Calculations on Be/O co-substituted zinc-blende GaN with cation-site Be and anion-site O fractions of 2.08% and 2.08% respectively (relaxed lattice parameters and positions (zero stress), one Ga47BeN47O SQS, no configurational averaging) with r2SCAN+rVV10 yield an average AIM (Bader) charge of Ga of 1.66 e, an average AIM (Bader) charge of Be of 1.74 e, an average AIM (Bader) charge of N of -1.67 e and an average AIM (Bader) charge of O of -1.36 e.
Calculations on Ru grown pseudomorphically on Rh(110) with DFT (PBEsol) (remark: the same calculation in r2SCAN+rVV10 missed its lab check on wetting) yield an energy cost per film atom of growing monolayer 1 from strain-free bulk metal (negative when wetting is favoured) of 0.43 eV, an energy cost per atom of growing monolayer 2 from strain-free bulk metal of 0.03 eV, an energy cost per atom of growing monolayer 3 from strain-free bulk metal of 0.09 eV, an energy per unit area to cover the bare substrate with one monolayer taken from the bulk metal of 0.69 J m⁻², a mean adatom binding energy in the first ML, gas-phase atom reference (positive = bound) of 7.33 eV and a burial energy per atom of the first monolayer, below the substrate's top layer of -0.36 eV.